## orthorhombic LaY₂Te₃ (space group Immm)
r2SCAN+rVV10 results
interband contribution to ε2 at 3 eV: 2.0
interband contribution to ε2 at 5 eV: 9.4

## Ba2Pd5B4 (space group C2/m)
DFT (r2SCAN) results
interband contribution to ε2 at 3 eV: 12
interband contribution to ε2 at 5 eV: 5.4

## orthorhombic Ca₃Cu₂Zn₉ (space group Immm)
DFT (r2SCAN) results
interband contribution to ε2 at 3 eV: 7.8
interband contribution to ε2 at 5 eV: 4.6

## Ta3NbC2As2 (space group P3m1)
DFT (r2SCAN) results
interband contribution to ε2 at 0.5 eV: 14
interband contribution to ε2 at 0.75 eV: 21
interband contribution to ε2 at 1 eV: 35
interband contribution to ε2 at 1.25 eV: 35
interband contribution to ε2 at 1.5 eV: 27
interband contribution to ε2 at 2 eV: 22

## monoclinic Pd₆Ag₅Au (space group C2/m)
DFT (r2SCAN) results
interband contribution to ε2 at 3 eV: 10
interband contribution to ε2 at 5 eV: 4.6

## orthorhombic Nb₅In (space group Cmmm)
DFT (r2SCAN) results
interband contribution to ε2 at 0.5 eV: 99
interband contribution to ε2 at 0.75 eV: 68
interband contribution to ε2 at 1 eV: 49
interband contribution to ε2 at 1.25 eV: 38
interband contribution to ε2 at 1.5 eV: 34
interband contribution to ε2 at 2 eV: 28

## tetragonal SrRhAl₅ (space group P4/mmm)
DFT (r2SCAN) results
interband contribution to ε2 at 3 eV: 12
interband contribution to ε2 at 5 eV: 8.1

## monoclinic NbV₂W₃ (space group C2/m)
DFT (r2SCAN) results
interband contribution to ε2 at 3 eV: 21
interband contribution to ε2 at 5 eV: 19